First-principles data

According to r²SCAN, the (001) surface of TiCoSi [Pnma] (6.9 Å film) has a computed band gap E$_g$ of 0.0 eV.

According to vdW-DF-C09, the (111) surface plane of copper(I) oxide (Cu$_2$O) [Pn-3m, #224] (7.5 Å slab) has a computed band gap E$_g$ of 0.6 eV. Measurements on bulk Cu2O (Pn-3m) find a band gap of 2.0 eV (0 K).